Calculated properties

Within r2SCAN-D4//ωB97X-D3(BJ), electron-impact dissociative attachment of SiClBr$_{3}$ gas forming SiBr$_{3}$ and Cl⁻ (remark: not checked against measurements) is found to have a 0 K thermochemical limit for the reaction of 0.78 eV.
Within transition-state theory on ωB97M-V//r2SCAN+rVV10 with a CCSD(T) cluster correction, the reaction Si2H6(g) + H* → SiH3* + SiH4(g) (exchange with a surface group; the molecule's Si atom gives one of its own H atoms to the leaving group, and takes the surface's) at a surface Si atom that is rebonded to a step on H/Si(001)-(2×1) with rebonded SB-type steps (slab model with a 4.73 nm² lateral cell) (remark: not checked against measurements) is found to have a lg(k/s⁻¹), adsorbed state → TS, at 800 °C of 3.5 and a lg(k/s⁻¹), adsorbed state → TS, at 1000 °C of 4.9.
3-hexyne adsorbed on amorphous TiO$_{2}$ with 4.1 OH/nm² (surface cell area 1.46 nm², p = 10 Pa) was studied in transition-state theory on rev-vdW-DF2//r2SCAN+rVV10 (remark: not checked against measurements; one patch of a glass that a learned potential made), where its common logarithm of the fraction of sites occupied by the intact molecule at equilibrium at 250 °C, disregarding reactions equals -5.6.
Within HSE06 on r2SCAN geometries, an O atom (bonded to 3 In and 1 Zn at 1.95 to 2.26 Å) in amorphous In-Ga-Zn oxide (In:Ga:Zn = 3:1:2) (defect-free, quenched sample 2) (remark: such values missed their lab check; a learned potential made the glass) is found to have a ¹⁷O QCC (C_Q) of 2.83 MHz.
A Zn atom (bonded to 4 O; 3.92 Å from the defect) at an O vacancy holding two H (charge 0; as two H on metals; the missing O was bonded to 2 Ga and 1 Zn; nearest metals Ga at 1.8 Å, Zn at 2.0 Å, Zn at 2.5 Å, Zn at 2.6 Å and Zn at 3.5 Å) in amorphous GaZnO_x (Ga/Zn = 1/2) was studied in HSE06 on r2SCAN geometries (remark: such values missed their lab check; a learned potential made the glass; includes a lasting rearrangement of the glass; the sign means little, as η is near 1), where its ⁶⁷Zn quadrupolar coupling constant C_Q equals -23.2 MHz.
A nearest-neighbor P$_\text{Si}$–C$_\text{Si}$ pair in α-quartz silica (q = 0, S = 1/2, approximately C1 symmetry) was studied in DFT-HSE06 (remark: this charge is never the stable one), where its integrated spin density summed over all C sites equals 0.66 electrons, its integrated spin density summed over all O sites equals 0.31 electrons, its integrated spin density summed over all P sites equals 0.00 electrons and its integrated spin density summed over all Si sites equals 0.03 electrons.
gaseous Pd(OH) (name: hydroxopalladium) was studied in binary-encounter-Bethe (BEB) theory on Hartree-Fock orbitals with an ωB97M-V threshold (remark: not checked against measurements; Hartree-Fock's electronic state may differ from DFT's), where its total electron ionization cross section at 10 eV equals 0.0996 Å², its total electron ionization cross section at 12 eV equals 0.432 Å², its total electron ionization cross section at 15 eV equals 1.38 Å², its total electron ionization cross section at 20 eV equals 3.06 Å², its total electron ionization cross section at 30 eV equals 5.28 Å² and its total electron ionization cross section at 50 eV equals 7.19 Å².
Within DFT-r2SCAN, H segregated to the coincidence interface between Mo(110) and Ru(0001) (most stable site, solute coverage 1 per 1.05 nm², surface-cell ratio 15:16, rotation angle 24.7°, Ru strain 3% and 0.9%) (remark: an idealized interface, with no sites tried inside the Ru) is found to have a nearest Ru neighbour distance from the H solute of 1.87 Å, a nearest Mo neighbour distance from the H solute of 2.02 Å, a net atomic charge of the H solute (Bader) of -0.34 e and a site volume of the H solute from Voronoi tessellation of 8.7 Å³.
The point defect Zr$_\text{Hf}$ in baddeleyite-type hafnia (charge -1, spin 1/2, about C1 symmetry, nucleus: Zr with 7 O at 2.11 to 2.30 Å, part of the defect and with the most spin) was studied in PBEsol on HSE06 geometries (remark: hardly checked against measurements for such a metal; much of the isotropic part may be the PAW potential's error; the isotropic part is numerically unsure by about 3 MHz; the orbital term is left out, and may be large; the isotropic part lacks core polarization), where its a$_{iso}$(⁹¹Zr) equals 48.1 MHz.
The intrinsic SF on (111) in copper in Fm$\bar{3}$m, No. 225 (stretched by 3% perpendicular to the plane, with the work term for that constant stress included) was studied in RPBE on r2SCAN geometries (remark: not checked against measurements), where its fault energy per unit area equals 29.3 mJ/m².
the gas-phase dissociation c-C4F6⁺ → C4F5⁺ (SMILES F[C]1C(F)=C(F)C1(F)F) + F (parent molecule: hexafluorocyclobutene) was studied in ωB97M-V//ωB97X-D3(BJ) (remark: not checked against measurements), where its ΔE of dissociation at 0 K equals 2.07 eV.
Within DFT-r2SCAN, an O vacancy in amorphous InGaZnO4 (mean over O sites bonded to 1 In + 2 Ga) (remark: a learned potential made the glass; not checked against measurements) is found to have a site energy relative to the O-site mean in charge state +2 of 0.25 eV.